Computed values

Q: What does HISS give for a Si vacancy near the interface of HfO2/SiO2 on (110)-oriented Si (4.4 Å into the Si from interface 1, the upper (110) face of Si against SiO2, at a site bonded to 4 Si) (remark: one site in one model; shallow levels aren't counted; a nearby site is lower; a lower state of another sort isn't counted)?
A: The ground-state charge state in the p-type limit (EF at the Si VBM) is 1 e and the thermodynamically stable charge state for EF at the Si CBM is -2 e.

Task: estimate the HISS result for Cu on Si's site near the interface of SiO2 on Si(001) (3.6 Å into the Si from interface 1) (remark: one site in one model; shallow levels aren't counted).
Answer: ground-state charge state in the p-type limit (EF at the Si VBM) 1 e and thermodynamically stable charge state for EF at the Si CBM -2 e